Computed values

Within r2SCAN+rVV10, a rearranged form of amorphous InGaZnO4 with OH, after replacing 6.9 OH per nm² by Br (1.16 nm² cell) (remark: a rebuilt layer, which a real surface needn't reach; from a provisional projection; one patch of a glass that a learned potential made) is found to have an average Ga-O back-bond ICOHP before surface modification (bonds that stay intact, surface Ga that receives 1 added Br) of -5.94 eV and an ICOHP_avg,after of retained Ga–O back bonds for surface Ga coordinated by 1 added Br of -5.81 eV.
Ru(CH₂C(CH)CH₂)(CO)₃ on Ru(10-15) was studied in rev-vdW-DF2 (remark: this method missed its lab check; some starts fell apart, so it may be short-lived), where its E_f (vs. Ru(s), CH₄(g), H₂O(g), H₂(g)) equals 5.48 eV.
Within PBEsol on r2SCAN geometries, an extra Ru atom in amorphous AlN (mean over cells' lowest sites) (remark: not checked against measurements; a learned potential made the glass; charge or spin leaves the guest in some cells; inside a band) is found to have a (3+/4+) thermodynamic transition level above the valence band edge of -0.36 eV and a (2+/3+) thermodynamic transition level above the valence band edge of -0.19 eV.
gaseous SiH2(OSiMe3) (name: dihydrido(trimethylsiloxo)silicon) was studied in binary-encounter-Bethe (BEB) theory on Hartree-Fock orbitals with an ωB97M-V threshold (remark: not checked against measurements), where its k_iz (Maxwellian, T_e = 2 eV) equals 5e-16 m³/s, its k_iz (Maxwellian, T_e = 3 eV) equals 3.4e-15 m³/s, its k_iz (Maxwellian, T_e = 5 eV) equals 2.1e-14 m³/s and its k_iz (Maxwellian, T_e = 10 eV) equals 1.1e-13 m³/s.
Within LAK on r2SCAN geometries, a Zn atom (bonded to 5 O at 1.94 to 2.08 Å) in amorphous multicomponent oxide with In, Ga and Zn cations in a mole ratio of 2:2:1 (sample 7, generated by quenching, no defect introduced) (remark: such values missed their lab check; a learned potential made the glass) is found to have a C_Q(⁶⁷Zn) of 20.1 MHz.
the capture of a free electron by vapor-phase BH(OH)₂ with dissociation to BH(OH)⁻ + OH was studied in ωB97M-V//ωB97X-D3(BJ) (remark: not checked against measurements), where its thermodynamic energy threshold E_thr at 0 K equals 6.27 eV.
Within DFT (r2SCAN), interstitially incorporated Zr in amorphous Ta₃₆Si₁₄N₅₀ (atom relaxed after insertion at the largest voids, unweighted mean over sites) (remark: not checked against measurements; a learned potential made the glass; the glass settled further at some sites) is found to have a solution energy relative to bulk Zr of -1.85 eV.
Within r2SCAN+rVV10//rev-vdW-DF2, the elementary step Rh(CF₃C(O)CC(CF₃)O)(ads) → Rh(ads) + CF₃C(O)CC(CF₃)O(ads) on the Rh(211) surface (remark: the same calculation in rev-vdW-DF2 missed its lab check; an earlier saddle may be higher; the slab's lower magnetic state isn't used) is found to have an energy barrier for the surface reaction from the adsorbed initial state of 0.50 eV.
Within r2SCAN+rVV10, the reaction SiH3* → SiH2* + H* (decomposition of an adsorbed fragment; the group's H moves to a surface Si atom that is three or more bonds from its site, and its Si atom bonds to a surface Si atom that is two bonds from its site) at the two atoms of one dimer (Si-SiH3 and Si-H) on otherwise adsorbate-free Si(001) 2×1 surface with one P atom in the subsurface directly under the adsorption site (in-plane supercell area 2.36 nm²) (remark: this method missed its lab check on barriers; a bare dimer is flat rather than buckled in some state; a lower path may exist; its electronic state is in doubt) is found to have an E_a of 0.86 eV and a barrier for the reverse reaction of 1.83 eV.
Within DFT (r2SCAN), bcc Mo symmetric tilt Σ9 (221)/[1-10] GB with Ti solute (solute coverage of one atom per 0.89 nm²) (remark: only its sign was checked against measurements) is found to have a change in Griffith work of interfacial separation per solute atom (Rice-Wang, negative if embrittling), solute at the energetically preferred site on either fracture surface of 0.11 eV and a ΔW_sep per unit area with the solute on its preferred fracture surface, at the most stable site of 0.02 J/m2.
TiNiSi-type AlPdY (relaxed using the r2SCAN functional, b the shortest axis and c the longest) was studied in hybrid DFT (HSE06), where its areal ballistic conductance for transport normal to the (001) plane equals 0.292 ×10¹⁵ S/m², its areal ballistic conductance for transport normal to the (100) plane equals 0.359 ×10¹⁵ S/m², its areal ballistic conductance for transport normal to the (010) plane equals 0.394 ×10¹⁵ S/m², its areal ballistic conductance for transport normal to the (110) plane equals 0.407 ×10¹⁵ S/m², its areal ballistic conductance for transport normal to the (101) plane equals 0.360 ×10¹⁵ S/m² and its areal ballistic conductance for transport normal to the (011) plane equals 0.389 ×10¹⁵ S/m².
In-site Nb (Nb_In) in indium monoarsenide (chemical potentials referenced to the elemental phases) was studied in r2SCAN+rVV10 with HSE06 band edges (remark: not checked against measurements), where its midgap formation energy equals 1.18 eV and its defect charge state q (E_F at midgap) equals 1 e.
Within PBE0-D3(BJ), the gas-phase reaction TeCl → Te + Cl (remark: spin-orbit coupling is treated only roughly) is found to have a ΔH_diss(298 K) of the bond of 269.4 kJ mol⁻¹ and a ΔS_rxn at 298 K and 1 bar of 95 J/(mol K).
Si-site C (C_Si) in beta-trisilicon tetranitride (charge state +1, total spin 1/2, point group approx. Cs) was studied in hybrid DFT (HSE06), where its total net spin on carbon atoms equals 0.00 electrons, its total net spin on nitrogen atoms equals 0.98 electrons and its total net spin on silicon atoms equals 0.02 electrons.
scandium-doped HfO₂, monoclinic P21/c polymorph, 6.25% cation-site substitution, 1.56% of O sites vacant as compensation (epitaxially strained to the (111) plane of the polar phase at +1% biaxial strain, in its own lowest-energy orientation, single Hf₃₀Sc₂O₆₃ SQS) was studied in HSE06 on r2SCAN+rVV10 geometries (remark: not checked against measurements), where its calculated VBM–CBM gap (counting any defect levels) equals 5.18 eV.
the gas-phase dissociation SnMe3(O2CH) → SnMe3 + O2CH was studied in PBE0-D3(BJ)//ωB97X-D3(BJ) (remark: not checked against measurements), where its bond strength (BDE, 0 K) equals 4.07 eV.